DFT results

Zr3Te4S (#166) was studied in the learned potential PET-MAD, at its own relaxed structure and not DFT's, where its V0 (MLIP-relaxed structure) equals 28.29 A^3/atom, its formation energy from a machine learning potential at its own optimized geometries equals -1.260 eV atom⁻¹ and its energy relative to competing phases from a machine-learning potential at its own optimized geometries equals 25 meV per atom.